Computed values

* CdIn₂SiN₄ (I-42m, #121): DSH theoretical minimum direct band gap 2.232 eV
* ordered Mg₀.₂₅Cd₀.₇₅Se₀.₇₅Te₀.₂₅ (P3m1, #156): PBEsol theoretical minimum direct band gap 0.261 eV
* TlGaSSe (P6₃mc, #186): LDA (remark: doubtful: the gap is so narrow that the bands may be crossed or inverted) theoretical minimum direct band gap 0.055 eV
* AuRhO₂ (P6₃/mmc, #194): optB88-vdW theoretical minimum direct band gap 1.010 eV
* BeAl₂Te₃Se (P1, #1), +3% strain applied along the [100] axis: HISS theoretical minimum direct band gap 2.707 eV
* tetragonal ZrO₂, +2% strain applied along the [100] axis: HSE06 theoretical minimum direct band gap 5.704 eV; vs measured: ZrO2 (tetragonal, P42/nmc): smallest direct gap 5.87 eV (film, nanostructure, 5 nm layers in Al2O3 nanolaminate, Al2O3 absorption subtracted, optical transmission and reflection)
* InHCl2 (R-3m): DD-r²SCANH+SOC theoretical minimum direct band gap 5.645 eV
* ordered Ga₀.₅Al₀.₅As (P3m1, #156): r²SCAN0 theoretical minimum direct band gap 2.471 eV
* CaMg2H6 (P4/mmm), +0.8% biaxial strain in the (110) plane: HSE06 theoretical minimum direct band gap 3.464 eV
* NaTaN₂ (R-3m, #166): HSE06@PBE theoretical minimum direct band gap 3.167 eV
* Sr₂TlTaO₆ (Fm-3m, #225): HSE06 theoretical minimum direct band gap 4.819 eV, Voigt–Reuss–Hill shear modulus 50.12 GPa, modulus of elasticity (Hill average) 135.8 GPa, C11 261.6 GPa, C12 102.1 GPa, C44 36.39 GPa
* Cs₄BiAsSb₄ (Fmm2, #42): r²SCAN-L theoretical minimum direct band gap 0.525 eV